Simulation summary

MnPt3O6 (Cmmm), (100) surface, ending in half a plane of Pt over 2 O, from the bulk band edges by HSE06 -> electron affinity 4.61 eV